DFT results

Formula; Space group; System; Theory; Remark; Result; experiment
alpha-Hg; R-3m; (01-15) surface; r²SCAN+rVV10; -; surface energy per unit area 0.53 J/m²; -
As1 Cu1 Ga2 Se2; I-4m2; -; HSE06; -; theoretical band gap 0.89 eV; -
Pd2 Y3(10-11) slab; R-3; -; PET-MAD; -; ΔE_ads of undissociated CH4 (relaxed and computed with an ML potential) -0.31 eV; -
Ag8 As1 Cd16 Ga7 S32; Cm; -; r²SCANh; -; volume per atom 23.6 A^3/atom; -
Mn3 Pd7(510) slab; C2/m; -; r2SCAN; on (510), S next to Mn, H to Pd, at a higher saddle than the lowest, with the bond at 1.50 Å; r2SCAN saddle-point energy for H2S dissociation -0.459 eV; -
BaHfN2; P4/nmm; -; PBEsol; -; "⟨γ⟩_Wulff 0.90 J/m²; area fraction of the dominant facet family in the Wulff shape 45 %; flatness of the equilibrium crystal habit 1.83; elongation of the equilibrium crystal habit 1; sphericity (Wulff construction) 0.84; ΔE_f (5 nm particle) -1.301 eV atom⁻¹"; -
Se5 Sn1; C2/m; hydrogen interstitial defect; r²SCAN+rVV10, against HSE06's band edges; -; H⁺ interstitial formation energy at the valence band edge 0.43 eV; -
Pt3Cd; Cmmm; (021) surface; r2SCAN; -; WF 5.02 eV; -
LaGaSe2; Pm; -; HSE06+D3; -; "theoretical E_g^dir 1.64 eV; theoretical E_g^SOC 0.85 eV; D_calc 6.50 g/cc; decomposition energy (negative if stable) -2 meV/atom"; -
Ag1 Hg8 Se12 Zn3; P1; -; r²SCAN+rVV10; -; magnetic moment 0.00 μB per atom; -
CaHfSb2; R-3m; -; r2SCAN; -; minimum swap energy ΔE_swap over pairs of unlike atoms 1.15 eV; -
Bi2 In4 Se9; P2_1/m; -; HSE06+D3; -; "theoretical E_g^dir 1.83 eV; theoretical E_g^SOC 1.54 eV; D_calc 6.84 g/cc; decomposition energy (negative if stable) -6 meV/atom"; -
Sc2Ni2Tl; Cmmm; (010) surface; r2SCAN; -; r²SCAN adsorption energy of F -2.504 eV; -
Lu1 O4 W1; Cmmm; -; r²SCAN+U; -; formation energy per atom -2.92 eV atom⁻¹; -
epsilon-Cu3Sn; Pmmn; -; r2SCAN; -; formation energy per atom 0.03 eV atom⁻¹; formation enthalpy -32.8 kJ/mol (orthorhombic Cu3Ti type)
barium bromosilicate (Ba5SiO4Br6); C2/c; -; r²SCAN+rVV10; -; "D_calc 4.88 g/cc; decomposition energy (negative if stable) -6 meV/atom; atomization energy per atom 5.17 eV atom⁻¹"; -